Computed values

| formula | space group | system | method | remark | result |
|---|---|---|---|---|---|
| product complex of the gas-phase silylation Cu(iPr-amd) + Si2H6 → Cu(SiH3) + SiH3N(C(CH3)(NCH(CH3)2))(CH(CH3)2) | - | singlet; iPr-amd: N,N'-diisopropylacetamidinate | ωB97X-D3(BJ) | - | Si–N distance (bond formed in the reaction) 1.77 Å; Mayer bond order (MBO) of the Si–N bond created during the reaction 0.95 |
| the reaction Ir(Me-amd)(CO)* → Ir(CO)* + Me-amd* on Al/Ir-terminated IrAl(110) | - | Me-amd: N,N'-dimethylacetamidinate | optB88-vdW//rev-vdW-DF2 | this method puts whole depositions too far uphill | ΔrE for separately adsorbed species 0.42 eV |
| pair of neutral Cr and Ir atoms in vacuum | - | lowest electronic state found, head-on collision, vs. center-of-mass energy | scalar-relativistic PBE0 | not checked against measurements | turning-point distance for a collision energy of 300 eV 0.850 Å; turning-point distance for a collision energy of 1000 eV 0.640 Å; turning-point distance for a collision energy of 3000 eV 0.4608 Å |
| dried amorphous SiO2, with strained, exposed Si and 1.4 free OH per nm² | - | Ga atom (in C4H10Ga; bonded to 2 C, and to O of the surface) of reacted GaEt3 (split into C4H10Ga (on O) and C2H5 (on Si)), coverage 0.69 per nm² | HSE06 ΔSCF on r2SCAN+rVV10 geometries | not checked against measurements; one small patch, and a learned potential made the glass; the surface is metastable, as it has a lower form; other products may be lower | core-level Ga 2p3/2 binding-energy shift (relative to Ga bonded to 3 C in gaseous GaEt3) 0.55 eV |
| substitutional F on the O site in amorphous In-Zn-O (In:Zn = 5:1) | - | on a threefold-coordinated O site with In neighbors at 2.06, 2.13 and 2.24 Å in the pristine host | HISS | a learned potential made the glass; not checked against measurements; one site in one model | (−/+) thermodynamic transition level below the conduction band edge -1.41 eV |
| CH3N(CH2)CH3 adsorbed on Al-terminated RuAl(100) | - | - | RPBE//rev-vdW-DF2 | the same calculation in rev-vdW-DF2 missed its lab check | formation energy referenced to gas-phase CH4, NH3 and H2 3.12 eV |
| hydroxylated (111) facet of bixbyite-structured In2O3 with 3.4 bridged OH groups/nm² | - | band of the bend of OH bonded to three In (the lower in wavenumber of 2 such; one mode per cell) at the reacting site before the step O-H* + MoO2Cl2 → O-MoO2Cl* + HCl, in-plane cell area of 1.8 nm² | DFT-PBEsol | not checked against measurements; rough, from few k-points | in-plane IR intensity per cell (x + y) 110 km/mol |
| gas-phase reaction Al(CH3)BrCl → Al(CH3)Br + Cl | - | - | RPBE//PBE0-D3(BJ) | not checked against measurements | ΔHr(T = 298 K) 452.4 kJ mol⁻¹ |
| gas-phase dissociative ionization e⁻ + MoO2Cl2(OMe2) → MoO2Cl2⁺ + Me2O + 2 e⁻ | - | - | B2GP-PLYP-D3(BJ)//ωB97X-D3(BJ) | not checked against measurements | thermodynamic energy threshold E_thr at 0 K 12.50 eV |
| bare amorphous InGaZnO4 | - | F atom (in ClF2; bonded to Cl, and to In of the surface) of reacted ClF3 (split into ClF2 (on In and O) and F (on Zn)), coverage 0.86 per nm² | r2SCAN ΔSCF on r2SCAN+rVV10 geometries | its lab check passed, but had no case like this; one small patch, and a learned potential made the glass; other products may be lower; less sure, as electrons probably drifted into a level that the hole pulls down | F 1s BE (vs. E_vac of the adsorbate-free surface, one-point calibration to experiment) 690.92 eV |
| gaseous Cu(thd) | - | name: (2,2,6,6-tetramethyl-3,5-heptanedionato)copper | binary-encounter-Bethe (BEB) theory on Hartree-Fock orbitals with an ωB97M-V threshold | not checked against measurements; its ionization threshold is unsure; Hartree-Fock's electronic state may differ from DFT's | electron-impact total ionization cross section (TICS) at 8 eV 0.0212 Å²; electron-impact total ionization cross section (TICS) at 10 eV 0.440 Å²; electron-impact total ionization cross section (TICS) at 12 eV 0.951 Å²; electron-impact total ionization cross section (TICS) at 15 eV 2.72 Å²; electron-impact total ionization cross section (TICS) at 20 eV 8.28 Å²; electron-impact total ionization cross section (TICS) at 30 eV 17.6 Å² |
| Mo(NH3)(OH)* dissociation to MoO(NH3)* and H* on the Mo/N termination of β-Mo2N(001) | - | - | harmonic transition-state theory on r2SCAN+rVV10//rev-vdW-DF2 | the same calculation in rev-vdW-DF2 missed its lab check on barriers | 200 °C forward rate constant, log10(k/s⁻¹) 4.1; 300 °C forward rate constant, log10(k/s⁻¹) 5.6; 400 °C forward rate constant, log10(k/s⁻¹) 6.7; log10 of the reverse reaction rate per site in s⁻¹ at unit coverages and 300 °C -1.8 |
| the gas-phase reaction Ta(CH3O)5 → Ta(CH3O)4 + CH3O | - | - | r2SCAN+rVV10//PBE0-D3(BJ) | not checked against measurements | ΔHr(T = 298 K) 413.1 kJ mol⁻¹ |
| wolfram | Im-3m, No. 229 | [211] tensile deformation with full transverse and shear relaxation | DFT-PBEsol | the same calculation in r2SCAN missed its lab check | ideal tensile strength σ_ideal at the first Cauchy stress maximum 31.5 GPa |
| fcc Ir(111) with a thin IrO2 capping layer generated by melt-quench | - | surface cell of 102 Å², layer of 41 atoms/nm², ensemble average over 2 samples | PBEsol with spin–orbit coupling + Boltzmann transport | the same calculation in r2SCAN missed its lab check; a learned potential made the layer | diffuse scattering fraction 1 - p (0 for specular scattering) 0.823; resistivity increase due to surface scattering times film thickness, per surface, for thick films 5.13 μΩ cm nm |
| pair of neutral Mg and Ta atoms in vacuum | - | ΔE = E_pair − ΣE_atom, lowest electronic state identified | scalar-relativistic Hartree-Fock | not checked against measurements | pair interaction energy at an interatomic distance of 0.25 Å 8335.9 eV; pair interaction energy at an interatomic distance of 0.3 Å 5293.1 eV; pair interaction energy at an interatomic distance of 0.35 Å 3518.8 eV; pair interaction energy at an interatomic distance of 0.4 Å 2441.4 eV; pair interaction energy at an interatomic distance of 0.45 Å 1745.9 eV; pair interaction energy at an interatomic distance of 0.5 Å 1269.4 eV |
| wurtzite AlN co-doped with Ca (4.17% of cation sites) and Sn (4.17% of cation sites) | - | σ = 0, monodomain, single SQS configuration, Al44Ca2Sn2N48 | hybrid DFT (HSE06) | not checked against measurements | piezoelectric tensor component e33 1.56 C/m2; piezoelectric tensor component e31 -0.61 C/m2; piezoelectric tensor component e15 -0.35 C/m2; effective e31 of a clamped film -1.11 C/m2 |
| clean ruthenium (0001) surface | - | reaction HfCp(NMe2)3 → Hf(C5H5)(NMe2)2* + NMe2* (HfCp(NMe2)3 = (cyclopentadienyl)tris(dimethylamido)hafnium) at a full inhibitor layer of 1,3-dimethylimidazol-2-ylidene (bound by IMe → C5H7N2* + ½ H2; 3.8 per nm²), A = 1.57 nm², P = 10 Pa | transition-state theory on rev-vdW-DF2//r2SCAN+rVV10 | not checked against measurements; a surface atom is drawn up, over an unknown barrier; from a constrained structure, not a true saddle; the final products' energy is unknown; with estimated vibrations | log10 of the site-normalised net rate (s⁻¹) at 150 °C, parallel reactions not considered -67.6; log10 of the site-normalised net rate (s⁻¹) at 250 °C, parallel reactions not considered -56.0; log10 of the site-normalised net rate (s⁻¹) at 350 °C, parallel reactions not considered -48.1 |
| hydrogenated amorphous silicon carbonitride (SiCN:H) with 21% H (modelled as Si46N32C26H28) | - | reaction Si-N + H2O → Si-OH + H-N of one molecule with one Si-N bond, at one 1.84 Å bond picked for a low transition state, with the attacked Si bonded to 1 N and 3 C, and the leaving N to 3 Si at angles of 84° and 132° to the bond | rev-vdW-DF2 on r2SCAN+rVV10 geometries | not checked against measurements; the glass is a bond-switching model; this glass's gap and easiest reactions may be those of defects | pre-reaction complex (PRC) formation energy from the free gas molecule and the empty glass host -0.38 eV |
| pristine p(2×2)-reconstructed Si(100) with buckled dimers | - | N atom (in C2H6N; bonded to 2 C, and to Si of the surface) of reacted SiH(NMe2)3 (split into C4H13N2Si (on Si) and C2H6N (on Si)), 0.85 nm⁻² coverage | HSE06 ΔSCF on r2SCAN+rVV10 geometries | not checked against measurements; other products may be lower | chemical shift ΔEb of the N 1s core level relative to N with 2 C and one Si as bonded neighbours in an isolated HSi(NMe2)3 molecule -0.45 eV |
| pair of neutral Mn and Sr atoms in vacuum | - | most stable electronic state found within the spin-unrestricted approach | scalar-relativistic r2SCAN | spin-contaminated, so the true ground state's may differ | net unpaired electron count at an internuclear distance of 3 Å 5 |
| water-induced Si–O bond rupture facilitated by aqueous H3PO4 in the organosilicate low-k model compound Si(CH3)3-OSiH3 | - | reactants plus 3 explicit H2O, etchant conc. 1 M, direct non-adduct route | ωB97M-V/SMD//B3LYP-D4 | this method missed its lab check | gas-phase electronic term ΔE‡_gas of the Gibbs energy of activation at 25 °C 51.5 kJ mol⁻¹; continuum solvation component of the Gibbs free energy barrier at 25 °C -15.1 kJ mol⁻¹; zero-point vibrational energy (ZPVE) contribution to the Gibbs energy of activation at 25 °C 8.7 kJ mol⁻¹; thermal enthalpy part of the Gibbs energy barrier at 25 °C -0.6 kJ mol⁻¹; −TΔS contribution to ΔG‡ at 25 °C 55.2 kJ mol⁻¹ |
| gas-phase dissociation MeC≡CMe → CH3CC + CH3 | - | parent molecule: 2-butyne | CCSD(T)//ωB97X-D3(BJ) | not checked against measurements | bond cleavage energy at 0 K 5.35 eV |
| wurtzite GaN | P63mc | As on N's site, charge +1, spin 1/2, about C1 symmetry, nucleus: As with 4 Ga at 2.28 to 2.36 Å, part of the defect and with the most spin | DD-PBE0 on HSE06 geometries | the isotropic part lacks core polarization | ⁷⁵As isotropic hyperfine coupling constant a_iso -41.2 MHz; ⁷⁵As anisotropic hyperfine constant b (A∥ = a + 2b) 159 MHz |